Calculated properties

Calculations on gas-phase negative ion formation via e⁻ + TiOBr → TiO⁻ + Br with ωB97M-V//ωB97X-D3(BJ) (remark: not checked against measurements) yield a thermochemical threshold energy at 0 K of 2.79 eV.
Calculations on the gas-phase dissociative ionization e⁻ + AsO2(OH) → AsO2⁺ + OH + 2 e⁻ with ωB97M-V//ωB97X-D3(BJ) (remark: not checked against measurements) yield a thermochemical threshold energy at 0 K of 13.62 eV.
Calculations on the gas-phase dissociative ionization e⁻ + SiCl3(SH) → SiCl2(SH) + Cl⁺ + 2 e⁻ with CCSD(T)//ωB97X-D3(BJ) (remark: not checked against measurements) yield a thermochemical threshold energy at 0 K of 17.54 eV.
Calculations on the gas-phase dissociative ionization e⁻ + Si(O)MeCl → SiOCl + CH3⁺ + 2 e⁻ with PBE0-D3(BJ)//ωB97X-D3(BJ) (remark: not checked against measurements) yield a thermochemical threshold energy at 0 K of 13.56 eV.
With PBE0-D3(BJ)//ωB97X-D3(BJ), we obtain for the ClCO⁺ + Cl + 2e⁻ channel in electron ionization of gaseous COCl₂ (remark: not checked against measurements) a thermochemical threshold energy at 0 K of 11.74 eV.
Calculations on gas-phase negative ion formation via e⁻ + SnH₃I → SnH₃ + I⁻ with PBE0-D3(BJ)//ωB97X-D3(BJ) (remark: not checked against measurements) yield a thermochemical threshold energy at 0 K of -0.19 eV.
Calculations on the gas-phase dissociative electron attachment e⁻ + GeH3Ph → GeH3⁻ + Ph with PBE0-D3(BJ)//ωB97X-D3(BJ) (remark: not checked against measurements) yield a thermochemical threshold energy at 0 K of 2.04 eV.
With ωB97M-V//ωB97X-D3(BJ), we obtain for the gas-phase dissociative ionization e⁻ + C2H3F → CH2=CF + H⁺ + 2 e⁻ (parent molecule: fluoroethylene) a thermochemical threshold energy at 0 K of 18.25 eV.